DFT results

When Fe2Mn in Cmcm is calculated with r2SCAN, the volume per atom is 13 Å³/atom. When Ba4PdCu3 in Pmm2 is calculated with r2SCAN, the average QTAIM charge of Ba is 1.04 e, the average QTAIM charge of Pd is -1.32 e and the average QTAIM charge of Cu is -0.95 e.